Simulation summary

SevenNet-l3i5 (machine-learned potential) run on GaLu3O6 (R3) finished: shear modulus (Hill average) = 65.38 GPa, Young's modulus (Hill average) = 172.1 GPa, elastic constant C11 = 279.1 GPa, elastic constant C12 = 140.4 GPa, elastic constant C13 = 100.5 GPa, elastic constant C33 = 199.4 GPa